With RPBE, we obtain for NbIr [P4/mmm] an elastic constant C33 of 423 GPa, an elastic constant C44 of 127 GPa and an elastic constant C66 of 47.5 GPa.